Calculated properties

1. In(CH3)3 + BCl3 → In(CH3)2Cl + BCl2CH3 (gas-phase ligand exchange): r²SCAN-D4//ωB97X-D3(BJ) (remark: not checked against measurements) enthalpy of activation at 298 K (singlet pathway, from separated reactants) 11.4 kJ/mol
2. Fe-doped tetragonal (P42/nmc) Hf0.5Zr0.5O2 with Fe on 18.8% of cation sites and compensating vacancies on 4.69% of O sites, stress-free, one quasi-random Hf13Zr13Fe6O61 cell: DFT-PBEsol (remark: not checked against measurements; the tetragonal cell is distorted, and is tetragonal only on average; the gap is narrow, which makes responses unsure) orientationally averaged ε_∞ 5.76